Simulation summary

Ni2TlSe2 in I4/mmm, (101) surface, 3.7 Å film
functional: MACE-MPA-0 (machine-learned potential)
surface energy γ: 0.34 J/m²

GaAlN<sub>2</sub> in Cm, Zn on the Al site (ZnAl) (site 1 of 3), site fraction 1/9
functional: DFT-PBE
remark: doubtful: it includes the strain energy of another functional's geometry
ΔE<sub>sub</sub>: 4.38 eV